DFT results

Within r²SCAN+D3(BJ), Au2CuSn3 (P6322) is found to have a DOS within ~0.4 eV of E_F of 0.330 states/eV per atom. Within vdW-DF-C09, LaGa2Ge2 (P-3m1) is found to have a DOS within ~0.4 eV of E_F of 0.345 states/eV per atom. Indium on the germanium site (site 2 of 3) in ordered Sn0.4Ge0.6 (C2/m) (sublattice concentration 1/18) was studied in r²SCAN, where its DOS within ~0.4 eV of E_F equals 0.141 states/eV per atom. Within GGA-PBEsol, a neutral Sn-on-Ge antisite (next to 3 Si and 1 Sn) in Sn2Si4C3Ge3 (P1) (24-atom cell) is found to have a DOS within ~0.4 eV of E_F of 0.207 states/eV per atom. A neutral Pd interstitial in Pd3S4 (Fd-3m) (56-atom cell) was studied in HSE, where its DOS within ~0.4 eV of E_F equals 0.242 states/eV per atom. Neutral interstitial rubidium in Rb2LiCdF6 (Fm-3m) (periodic cell with 40 atoms) was studied in r²SCAN (remark: doubtful: the average over energy may be far from the value at the Fermi level itself, and can even change the other way), where its DOS within ~0.4 eV of E_F equals 0.502 states/eV per atom. Within v2-sregTM, ordered ZrIn0.5Al0.5 (P4/mmm) is found to have a DOS within ~0.4 eV of E_F of 0.667 states/eV per atom. gamma-pentaniobium trisilicide was studied in TASK, where its DOS within ~0.4 eV of E_F equals 0.605 states/eV per atom. Within r²SCAN+rVV10, Ta2Nb2CrC5 (R-3m) is found to have a DOS within ~0.4 eV of E_F of 0.293 states/eV per atom, a spin polarization near E_F of -0.03 % and a maximum site-projected spin moment of 2.259 μB. Selenium on the bromine site in Cs2TaBrI5 (I4mm) (sublattice concentration 1/4) was studied in OFR2, where its DOS within ~0.4 eV of E_F equals 0.669 states/eV per atom. Within WC, a neutral N interstitial in Zr3Rh2AuAl3 (P-62m) (27-atom cell) (remark: doubtful: the average over energy may be far from the value at the Fermi level itself, and can even change the other way) is found to have a DOS within ~0.4 eV of E_F of 0.432 states/eV per atom. Within GAM, TiCo7 (Fm-3m) (remark: doubtful) is found to have a DOS within ~0.4 eV of E_F of 1.077 states/eV per atom, a spin polarization near E_F of -75.98 % and a maximum site-projected spin moment of 1.973 μB. Ta substituting for Nb in TiNbGaC (P-6m2) (1 in 8) was studied in HSE, where its DOS within ~0.4 eV of E_F equals 0.237 states/eV per atom. N substituting for C in YMn2Al2C (P4/mmm) (1 in 4) was studied in HSE, where its DOS within ~0.4 eV of E_F equals 0.284 states/eV per atom, its spin polarization near E_F equals -2.76 %, its total magnetic moment per cell equals 23.54 μB and its maximum site-projected spin moment equals 3.329 μB. Within r²SCAN-L, Pd3Si4 (C2/m) is found to have a DOS within ~0.4 eV of E_F of 0.335 states/eV per atom. Neutral interstitial antimony in Gd5Sb3 (P63/mcm) (periodic cell with 32 atoms) was studied in GGA-PBEsol, where its DOS within ~0.4 eV of E_F equals 1.914 states/eV per atom, its spin polarization near E_F equals -70.97 % and its maximum site-projected spin moment equals 7.312 μB.